Calculated properties

MgNb2N4 (I4_1md, #109); r2SCAN meta-GGA; calculated minimum direct energy gap 1.77 eV
NiPoI6 (R3, #146); r2SCAN+rVV10; calculated minimum direct energy gap 1.68 eV
Rb2CuRhCl6 (P-3m1, #164); HSEsol; calculated minimum direct energy gap 2.13 eV; mass density 3.67 g/cm³; decomposition energy ΔE_d (compound minus competing phases) 11 meV atom⁻¹
lithium zinc phosphide (LiZnP) (F-43m, #216); HSE06 hybrid DFT; calculated minimum direct energy gap 2.51 eV; mass density 3.64 g/cm³; decomposition energy ΔE_d (compound minus competing phases) -129 meV atom⁻¹
Tl2SiTe3 (P-1, #2); HSE06 hybrid DFT; calculated minimum direct energy gap 1.35 eV
theta-alumina; HSE06 hybrid DFT; calculated minimum direct energy gap 6.89 eV [experiment: Al2O3 (α (sapphire), R-3c): band gap 8.8 eV]
RbVCl3 (P63/mmc); HSE06 hybrid DFT; calculated minimum direct energy gap 4.44 eV; mass density 3.00 g/cm³
LiNbN2 (P3m1); r2SCAN meta-GGA; calculated minimum direct energy gap 1.68 eV